| Formula | Space group | Case | Functional | Result |
|---|---|---|---|---|
| tetragonal Hf4SiP | P4/mcc, tetragonal | - | DFT (r2SCAN) | electronic density of states near the Fermi level (within about 0.4 eV) 0.359 states/eV per atom |
| MgLa2SiO6 | R-3 | Ga substituting for Si, 1 in 4 | DSH | calculated width of the largest electronic gap close to EF 5.886 eV; calculated HOMO-LUMO energy gap ΔEHL 0.000 eV; total spin moment ms of the cell 1 μ_B; highest spin moment of any atom 0.065 μ_B |
| (100) tetragonal Ba2Ca2SbBiS surface | I4mm, tetragonal | film thickness 5.2 Å | hybrid DFT (HSE06) | E_vac − E_CBM 1.70 eV |
| SrCo4Ge6 | - | (001) film, thickness: approx. 8 Å, indexing: ordered cell, substitution: Pb for outermost Ge | DFT (r2SCAN) | electronic density of states near the Fermi level (within about 0.2 eV) 0.459 states/eV per atom |